Simulation summary

Compound  Symmetry  Method  Remark  Result
ordered Cd₀.₇₅Zn₀.₂₅Te  P4̄3m  r2SCAN+rVV10 and r2SCAN  signs depend on the cell's orientation  d14 2.9 pC/N
SrCaZnAs2  Cmc21  r2SCAN+rVV10 and r2SCAN  signs depend on the cell's orientation  d15 3.3 pC/N; d24 11.9 pC/N; d31 2.7 pC/N; d32 17.7 pC/N; d33 -30.0 pC/N
brownmillerite In₂Sr₂O₅  -  r2SCAN  signs depend on the cell's orientation  d15 -7.7 pC/N; d24 -1.9 pC/N; d31 -8.1 pC/N; d32 -1.2 pC/N; d33 9.5 pC/N
bulk Janus 3R-MoSeS  -  r2SCAN+rVV10 and r2SCAN  signs depend on the cell's orientation  d15 4.7 pC/N; d22 -3.4 pC/N; d31 -0.3 pC/N; d33 8.3 pC/N
Zr₁₅VO₃₂ (zirconium vanadium oxide)  P1  r2SCAN+U and HSE06  signs depend on the cell's orientation  d21 0.4 pC/N; d22 -0.5 pC/N; d23 -0.8 pC/N; d24 -1.2 pC/N; d25 -2.2 pC/N; d26 0.1 pC/N
ordered Mg₀.₁₂₅Zn₀.₈₇₅O  Cm  r2SCAN  signs depend on the cell's orientation  d31 0.0 pC/N; d32 -0.2 pC/N; d33 0.2 pC/N; d35 -12.3 pC/N
Sr₃SnSe₄ (strontium tin selenide)  Pmm2  r2SCAN+rVV10 and r2SCAN  signs depend on the cell's orientation  d15 23.3 pC/N; d24 -2.2 pC/N; d31 -2.9 pC/N; d32 0.3 pC/N; d33 8.9 pC/N
WTiMgBa₃O₉  P6₃mc  r2SCAN  signs depend on the cell's orientation  d15 -0.6 pC/N; d31 -0.3 pC/N; d33 1.4 pC/N
Al₂Ca₄Si₂O₁₁  C2  r2SCAN  signs depend on the cell's orientation  d34 -0.6 pC/N; d36 -0.9 pC/N
ordered In₀.₇₅Al₀.₂₅Sb  I4̄2m  r2SCAN+rVV10 and r2SCAN  signs depend on the cell's orientation  d14 3.0 pC/N; d36 3.3 pC/N
Cu₂HgI₄ (copper mercury iodide)  P4̄2m  r2SCAN+rVV10 and r2SCAN  signs depend on the cell's orientation  d14 -25.3 pC/N; d36 -17.7 pC/N
B2AsP  I-42d  r2SCAN  signs depend on the cell's orientation  d14 0.9 pC/N; d36 0.9 pC/N
GeVMoO₆  Pc  r2SCAN+U and HSE06  signs depend on the cell's orientation  d31 0.8 pC/N; d32 1.1 pC/N; d33 -1.1 pC/N; d35 -0.9 pC/N
Cu2Mg(PO4)2  P1  r2SCAN and HSE06  signs depend on the cell's orientation  d31 -0.5 pC/N; d32 -1.3 pC/N; d33 0.2 pC/N; d34 1.4 pC/N; d35 2.7 pC/N; d36 -0.1 pC/N
Mg₂Ca₂GeSi  P4mm  r2SCAN  signs depend on the cell's orientation  d15 0.0 pC/N; d31 0.0 pC/N; d33 0.2 pC/N
Gd₃MgAlS₇ (gadolinium magnesium aluminum sulfide)  P6₃  r2SCAN and HSE06  signs depend on the cell's orientation  d14 0.5 pC/N; d15 1.4 pC/N; d31 3.2 pC/N; d33 -13.6 pC/N